compound  space group  case  functional  ionization energy [eV]
GaRbCs2F6 (110)  Fm-3m  9.7 Å film  HSE06  8.45